Calculated properties

Crystal  Space group  Case  Theory  Remark  Surface energy [J/m2]
(0 0 1) Ti2Ag surface  I4/mmm  6.0-Å-thick slab  EAM (force field)  -  1.6
(11-20) VNbC2 surface  P-6m2  4.4-Å-thick slab  PBEsol  -  2.7
(0 1 0) RbAuI3 surface  C2/m  11.8-Å-thick slab  SCAN  doubtful: it includes the strain energy of another functional's geometry  0.1
(0 0 1) K2NiF4-type Ba2PbO4 surface  -  6.6-Å-thick slab  PBEsol  -  0.6